DFT results

AgRuF6 (P42/mcm) / PBE / maximum local magnetic moment 1.54 μ_B / magnetisation μ0M 0.00 T / FM stabilisation energy against the most favourable competing order -3 meV per magnetic atom